First-principles data

Q: What does r2SCAN + spin-orbit coupling give for C12H14CuF3O2 (space group P-1)?
A: The valence spin splitting is 0.00 meV, the valence spin splitting coefficient α is 0.00 eV Å, the conduction spin splitting is 0.00 meV and the conduction spin splitting coefficient α is 0.00 eV Å.

Q: What does r2SCAN + spin-orbit coupling give for CdH2Se2O8 (space group P2_1/c)?
A: The valence spin splitting is 0.00 meV, the valence spin splitting coefficient α is 0.00 eV Å, the conduction spin splitting is 0.00 meV and the conduction spin splitting coefficient α is 0.00 eV Å.

Q: What does r2SCAN + spin-orbit coupling give for glaserite-type thallium(I) molybdate (space group P-3m1)?
A: The valence spin splitting is 0.00 meV, the valence spin splitting coefficient α is 0.00 eV Å, the conduction spin splitting is 0.00 meV and the conduction spin splitting coefficient α is 0.00 eV Å.

Q: What does r2SCAN + spin-orbit coupling give for Li2TaNbS4 (space group P-6m2)?
A: The valence spin splitting is 0.00 meV and the conduction spin splitting is 14 meV.

Q: What does r2SCAN + spin-orbit coupling give for RbHIF7 (space group P-1)?
A: The valence spin splitting is 0.00 meV, the valence spin splitting coefficient α is 0.00 eV Å, the conduction spin splitting is 0.00 meV and the conduction spin splitting coefficient α is 0.00 eV Å.

Q: What does r2SCAN + spin-orbit coupling give for Ba2ZnO3 (space group C2/c)?
A: The valence spin splitting is 0.00 meV, the valence spin splitting coefficient α is 0.00 eV Å, the conduction spin splitting is 0.00 meV and the conduction spin splitting coefficient α is 0.00 eV Å.

Task: estimate the r2SCAN + spin-orbit coupling result for strontium orthoarsenate (Sr3(AsO4)2) (space group P2_1/c).
Answer: valence spin splitting 0.00 meV, valence spin splitting coefficient α 0.00 eV Å, conduction spin splitting 0.00 meV and conduction spin splitting coefficient α 0.00 eV Å

Task: estimate the r2SCAN + spin-orbit coupling result for C16H10ClN3O2Zn (space group P2_1/m).
Answer: valence spin splitting 0.00 meV, valence spin splitting coefficient α 0.00 eV Å, conduction spin splitting 0.00 meV and conduction spin splitting coefficient α 0.00 eV Å

Task: estimate the r2SCAN + spin-orbit coupling result for Sr2CeZrO6 (space group P2_1/c).
Answer: valence spin splitting 0.00 meV, valence spin splitting coefficient α 0.00 eV Å, conduction spin splitting 0.00 meV and conduction spin splitting coefficient α 0.00 eV Å

Q: What does r2SCAN + spin-orbit coupling give for Na2(OH)Cl (space group P2_1/m)?
A: The valence spin splitting is 0.00 meV, the valence spin splitting coefficient α is 0.00 eV Å, the conduction spin splitting is 0.00 meV and the conduction spin splitting coefficient α is 0.00 eV Å.

Task: estimate the r2SCAN + spin-orbit coupling result for CsAgCeCl6 (space group P-31c).
Answer: valence spin splitting 0.00 meV, valence spin splitting coefficient α 0.00 eV Å, conduction spin splitting 0.00 meV and conduction spin splitting coefficient α 0.00 eV Å

Q: What does r2SCAN + spin-orbit coupling give for K2Cd2Si2O7 (space group P-31m)?
A: The valence spin splitting is 0.00 meV, the valence spin splitting coefficient α is 0.00 eV Å, the conduction spin splitting is 0.00 meV and the conduction spin splitting coefficient α is 0.00 eV Å.

Task: estimate the r2SCAN + spin-orbit coupling result for ScSeO4 (space group Pc).
Answer: valence spin splitting 0.00 meV and conduction spin splitting 0.00 meV

Q: What does r2SCAN + spin-orbit coupling give for SrAl2O4 (space group C2)?
A: The valence spin splitting is 0.00 meV and the conduction spin splitting is 0.00 meV.

Task: estimate the r2SCAN + spin-orbit coupling result for C22H16F6N4O8S2U (space group P-1).
Answer: valence spin splitting 0.00 meV, valence spin splitting coefficient α 0.00 eV Å, conduction spin splitting 0.00 meV and conduction spin splitting coefficient α 0.00 eV Å

Q: What does r2SCAN + spin-orbit coupling give for palladium(II) oxychloride (Pd2OCl2) (space group I4_1/amd)?
A: The valence spin splitting is 0.00 meV, the valence spin splitting coefficient α is 0.00 eV Å, the conduction spin splitting is 0.00 meV and the conduction spin splitting coefficient α is 0.00 eV Å.

Task: estimate the r2SCAN + spin-orbit coupling result for YWN3 (space group R3c).
Answer: valence spin splitting 34 meV and conduction spin splitting 290 meV

Q: What does r2SCAN + spin-orbit coupling give for bismuth selenoiodide (BiSeI) (space group P2_1/m)?
A: The valence spin splitting is 0.00 meV, the valence spin splitting coefficient α is 0.00 eV Å, the conduction spin splitting is 0.00 meV and the conduction spin splitting coefficient α is 0.00 eV Å.

Task: estimate the r2SCAN + spin-orbit coupling result for GaAlTeO6 (space group P4_2nm).
Answer: valence spin splitting 0.00 meV and conduction spin splitting 0.00 meV

Task: estimate the r2SCAN + spin-orbit coupling result for C17H15NO3 (space group P-1).
Answer: valence spin splitting 0.00 meV, valence spin splitting coefficient α 0.00 eV Å, conduction spin splitting 0.00 meV and conduction spin splitting coefficient α 0.00 eV Å

Task: estimate the r2SCAN + spin-orbit coupling result for C14H22N8O12 (space group P-1).
Answer: valence spin splitting 0.00 meV, valence spin splitting coefficient α 0.00 eV Å, conduction spin splitting 0.00 meV and conduction spin splitting coefficient α 0.00 eV Å

Q: What does r2SCAN + spin-orbit coupling give for Rb2OsO2Br4 (space group I4/mmm)?
A: The valence spin splitting is 0.00 meV, the valence spin splitting coefficient α is 0.00 eV Å, the conduction spin splitting is 0.00 meV and the conduction spin splitting coefficient α is 0.00 eV Å.

Task: estimate the r2SCAN + spin-orbit coupling result for thortveitite-type In2Ge2O7 (space group C2/m).
Answer: valence spin splitting 0.00 meV, valence spin splitting coefficient α 0.00 eV Å, conduction spin splitting 0.00 meV and conduction spin splitting coefficient α 0.00 eV Å

Task: estimate the r2SCAN + spin-orbit coupling result for RbAuGeS3 (space group C2/m).
Answer: valence spin splitting 0.00 meV, valence spin splitting coefficient α 0.00 eV Å, conduction spin splitting 0.00 meV and conduction spin splitting coefficient α 0.00 eV Å